Computed values

Compound & Symmetry & Method & Remark & Result & lab value \\
\hline
CePdSi$_3$ & I4mm & DFT-r2SCAN & - & largest atomic moment 0.91 μB; magnetisation 0.12 T; size of the spin polarisation at Fermi level 42 %; lead of parallel spins over the best other order 32 meV per magnetic atom & - \\
Mn$_4$CuSn$_2$Sb$_2$ & Pmm2 & DFT-r2SCAN & - & largest atomic moment 3.92 μB; magnetisation 0.94 T; size of the spin polarisation at Fermi level 20 %; lead of parallel spins over the best other order 25 meV per magnetic atom & - \\
BaNb$_2$O$_3$N & Pmm2 & DFT-r2SCAN & - & largest atomic moment 0.13 μB; magnetisation 0.00 T; size of the spin polarisation at Fermi level 34 %; lead of parallel spins over the best other order 13 meV per magnetic atom & - \\
CrOCl$_2$ & Immm & r²SCAN+U+rVV10 & the magnetic order is undecided & largest atomic moment 1.83 μB; magnetisation 0.33 T; size of the spin polarisation at Fermi level 100 %; lead of parallel spins over the best other order 1 meV per magnetic atom & - \\
chromium(II) chloride (CrCl$_2$) & C2/m & r²SCAN+rVV10 & - & largest atomic moment 3.40 μB; magnetisation 0.00 T; lead of parallel spins over the best other order -28 meV per magnetic atom & CrCl2 (Pnnm): ordered moment = 3.68 μB (for Cr, 4.2 K) \\
LiBa$_2$P & P6$_3$/mmc & DFT-r2SCAN & - & largest atomic moment 0.03 μB; magnetisation 0.02 T; size of the spin polarisation at Fermi level 5 %; lead of parallel spins over the best other order 38 meV per magnetic atom & - \\
CsCo2O4 & I-4 & r²SCAN+U & - & largest atomic moment 2.86 μB; magnetisation 0.09 T; lead of parallel spins over the best other order -466 meV per magnetic atom & - \\
CaNiBi & P6$_3$/mmc & r²SCAN+rVV10 & - & largest atomic moment 0.37 μB; magnetisation 0.08 T; size of the spin polarisation at Fermi level 44 %; lead of parallel spins over the best other order 11.1 meV per magnetic atom & - \\
BiZnO$_2$Cl & P4/nmm & r²SCAN+D4 & - & largest atomic moment 0.05 μB; magnetisation 0.01 T; size of the spin polarisation at Fermi level 66 % & - \\
BaGd3Pt4 & Pmmn & BEEF-vdW & the magnetic order is undecided & largest atomic moment 6.97 μB; magnetisation 1.23 T; size of the spin polarisation at Fermi level 15 %; lead of parallel spins over the best other order 2 meV per magnetic atom & - \\
NpNiBN & P4/nmm & DFT-r2SCAN & - & largest atomic moment 2.86 μB; magnetisation 0.90 T; size of the spin polarisation at Fermi level 26 %; lead of parallel spins over the best other order 18 meV per magnetic atom & - \\
Gd2BiO4Cl & P4mm & BEEF-vdW & - & largest atomic moment 6.80 μB; magnetisation 0.00 T; lead of parallel spins over the best other order -5 meV per magnetic atom & - \\
Ni$_{12}$Sn$_3$Sb$_2$ & I4mm & DFT-r2SCAN & the magnetic order is undecided & largest atomic moment 0.11 μB; magnetisation 0.00 T; size of the spin polarisation at Fermi level 8 %; lead of parallel spins over the best other order 0.0 meV per magnetic atom & - \\
Ba$_3$MgAl$_8$ & P4/mmm & DFT-r2SCAN & - & largest atomic moment 0.11 μB; magnetisation 0.04 T; size of the spin polarisation at Fermi level 21 % & - \\
MgCu4Sn-type LaMgNi$_4$ & - & DFT-r2SCAN & - & largest atomic moment 0.24 μB; magnetisation 0.10 T; size of the spin polarisation at Fermi level 58 %; lead of parallel spins over the best other order 6 meV per magnetic atom & - \\
Ni$_5$Al & P2/m & DFT-PBE & - & largest atomic moment 0.67 μB; magnetisation 0.35 T; size of the spin polarisation at Fermi level 67 %; lead of parallel spins over the best other order 20 meV per magnetic atom & - \\